DFT results

Q: What does ωB97M-V/SMD//B3LYP-D4 with no outer waters and a literature proton hydration energy give for the acid ionization of [Cu(SO₄)(H₂O)₅] to [Cu(SO₄)(OH)(H₂O)₃]⁻ and H⁺ with loss of H₂O in aqueous solution (ligand, in any protonation state: sulfate) (remark: this method missed its lab check; the method's mean absolute error on like measurements is 4.1 log units)?
A: The pKa at 25 °C is 5.9 and the standard Gibbs energy of reaction at 25 °C is 33.4 kJ/mol.

Task: estimate the ωB97M-V/SMD//B3LYP-D4 with 12 explicit outer waters result for the aqueous deprotonation step [CrCl₄(H₂O)₂]⁻ → [CrCl₄(OH)(H₂O)]²⁻ + H⁺ (remark: this method missed its lab check; the method's mean absolute error on like measurements is 1.6 log units).
Answer: pKa at 25 °C 9.2 and standard Gibbs energy of reaction at 25 °C 52.6 kJ/mol

Task: estimate the LC-ωPBE-D3(BJ)/SMD//B3LYP-D4 with no outer waters and a literature proton hydration energy result for FeCl₂(H₂O)₄(aq) = FeCl₂(OH)(H₂O)⁻ + 2 H₂O + H⁺ (remark: the same calculation in ωB97M-V/SMD missed its lab check; the method's mean absolute error on like measurements is 4.1 log units).
Answer: pKa at 25 °C 6.8

Q: What does r2SCAN-D4/SMD//B3LYP-D4 with 12 explicit outer waters give for the aqueous equilibrium [Mn(NO3)(H2O)5]⁺ ⇌ [Mn(NO3)(OH)(H2O)4] + H⁺ (ligand, in any protonation state: nitrate) (remark: the same calculation in ωB97M-V/SMD missed its lab check; the method's mean absolute error on like measurements is 2.6 log units)?
A: The pKa at 25 °C is 4.9.

Task: estimate the PBE0-D3(BJ)/SMD//B3LYP-D4 with 12 explicit outer waters result for H⁺ release from aqueous [Ni(OH)(H₂O)₅]⁺ to form dissolved [Ni(OH)₂(H₂O)₄] (remark: the same calculation in ωB97M-V/SMD missed its lab check; the method's mean absolute error on like measurements is 2.2 log units).
Answer: pKa at 25 °C 9.1

Q: What does ωB97M-V/SMD//B3LYP-D4 with 12 explicit outer waters give for [Ru(NH₃)(H₂O)₅]3+ = [Ru(NH₃)(OH)(H₂O)₄]2+ + H+ (aqueous) (remark: this method missed its lab check; the method's mean absolute error on like measurements is 1.6 log units)?
A: The pKa at 25 °C is 2.8 and the standard Gibbs energy of reaction at 25 °C is 16.1 kJ/mol.

Q: What does ωB97M-V/SMD//B3LYP-D4 with 12 explicit outer waters give for the aqueous speciation reaction [Cu(C₂H₆O₇P₂)(H₂O)₃] + H₂O = [Cu(C₂H₅O₇P₂)(H₂O)₄]^- + H^+ (ligand, in any protonation state: 1-hydroxyethane-1,1-diphosphonate) (remark: this method missed its lab check; the method's mean absolute error on like measurements is 1.6 log units)?
A: The pKa at 25 °C is 4.9 and the standard Gibbs energy of reaction at 25 °C is 28.1 kJ/mol.

Task: estimate the PBE0-D3(BJ)/SMD//B3LYP-D4 with no outer waters and a literature proton hydration energy result for the acid ionization of [NbO(H₂PO₄)(OH)₂(H₂O)₂] to [NbO(HPO₄)(OH)₂(H₂O)]⁻ and H⁺ with loss of H₂O in aqueous solution (ligand, in any protonation state: phosphate) (remark: the same calculation in ωB97M-V/SMD missed its lab check; the method's mean absolute error on like measurements is 4.1 log units).
Answer: pKa at 25 °C 0.9

Task: estimate the LC-ωPBE-D3(BJ)/SMD//B3LYP-D4 with no outer waters and a literature proton hydration energy result for the aqueous-phase deprotonation step [Zn(SO₄)(H₂O)₅] → [Zn(SO₄)(OH)(H₂O)₄]⁻ + H⁺ (ligand, in any protonation state: sulfate) (remark: the same calculation in ωB97M-V/SMD missed its lab check; the method's mean absolute error on like measurements is 4.1 log units).
Answer: pKa at 25 °C 13.0

Q: What does DLPNO-CCSD(T)/CBS//B3LYP-D4 plus ωB97M-V/SMD solvation with no outer waters and a literature proton hydration energy give for the aqueous deprotonation step [MoOF₄(OH)]⁻ → [MoO₂F₄]²⁻ + H⁺ (remark: the same calculation in ωB97M-V/SMD missed its lab check; the method's mean absolute error on like measurements is 4.4 log units)?
A: The pKa at 25 °C is -3.4.

Task: estimate the r2SCAN-D4/SMD//B3LYP-D4 with 12 explicit outer waters result for the aqueous-phase deprotonation step [Ni(C₂H₆O₇P₂)(H₂O)₄] → [Ni(C₂H₅O₇P₂)(H₂O)₄]⁻ + H⁺ (ligand, in any protonation state: 1-hydroxyethane-1,1-diphosphonate) (remark: the same calculation in ωB97M-V/SMD missed its lab check; the method's mean absolute error on like measurements is 2.6 log units).
Answer: pKa at 25 °C 3.4

Q: What does r2SCAN-D4/SMD//B3LYP-D4 with 12 explicit outer waters give for the aqueous-phase deprotonation step [PbF₂(H₂O)] → [PbF₂(OH)]⁻ + H⁺ (remark: the same calculation in ωB97M-V/SMD missed its lab check; the method's mean absolute error on like measurements is 2.6 log units)?
A: The pKa at 25 °C is 6.2.

Q: What does LC-ωPBE-D3(BJ)/SMD//B3LYP-D4 with no outer waters and a literature proton hydration energy give for the acid dissociation [Fe(NH₂OH)(H₂O)₅]²⁺ ⇌ [Fe(NH₂OH)(OH)(H₂O)₄]⁺ + H⁺ in water (ligand, in any protonation state: hydroxylamine) (remark: the same calculation in ωB97M-V/SMD missed its lab check; the method's mean absolute error on like measurements is 4.1 log units)?
A: The pKa at 25 °C is 7.0.

Q: What does ωB97M-V/SMD//B3LYP-D4 with 12 explicit outer waters give for the acid dissociation [CeO(H₂O)₆]²⁺ ⇌ [Ce(OH)₃(H₂O)₄]⁺ + H⁺ in water (remark: this method missed its lab check; the method's mean absolute error on like measurements is 1.6 log units)?
A: The pKa at 25 °C is 6.4 and the standard Gibbs energy of reaction at 25 °C is 36.6 kJ/mol.

Task: estimate the PBE0-D3(BJ)/SMD//B3LYP-D4 with 12 explicit outer waters result for the aqueous equilibrium [Ni(C2H7NO)(H2O)4]²⁺ ⇌ [Ni(C2H6NO)(H2O)4]⁺ + H⁺ (ligand, in any protonation state: ethanolamine) (remark: the same calculation in ωB97M-V/SMD missed its lab check; the method's mean absolute error on like measurements is 2.2 log units; a structure keeps a stray imaginary mode).
Answer: pKa at 25 °C 6.7

Task: estimate the r2SCAN-D4/SMD//B3LYP-D4 with no outer waters and a literature proton hydration energy result for the acid dissociation [Al(C₂H₃O₂)(H₂O)₅]²⁺ ⇌ [Al(C₂H₃O₂)(OH)(H₂O)₄]⁺ + H⁺ in water (ligand, in any protonation state: acetate) (remark: the same calculation in ωB97M-V/SMD missed its lab check; the method's mean absolute error on like measurements is 4.0 log units).
Answer: pKa at 25 °C 1.6